With DFT (r2SCAN), we obtain for Pd₅P (C2/m) a bulk modulus of 150 GPa. With r²SCAN+D4, we obtain for aluminium monoselenide (R3m) a bulk modulus of 29 GPa. In the lab, MnSiO3 (C2/c) shows a bulk modulus of 88 GPa (clinopyroxene HP-C2/c, high-pressure phase). Calculations on manganese(II) metasilicate (C2/c) with r²SCAN+U yield a bulk modulus of 93 GPa. Calculations on Co3Ni4 (I4/mmm) with DFT (r2SCAN) yield a bulk modulus of 222 GPa. With DFT (r2SCAN), we obtain for Rb₃BiO₄ (R3c) a bulk modulus of 20 GPa. Calculations on ScHfMo₄ (F4̄3m) with DFT (r2SCAN) yield a bulk modulus of 186 GPa. With DFT (r2SCAN), we obtain for orthorhombic holmium orthocobaltite a bulk modulus of 228 GPa. With DFT (r2SCAN), we obtain for Tm₅Y₁₁O₂₄ (P1) a bulk modulus of 154 GPa.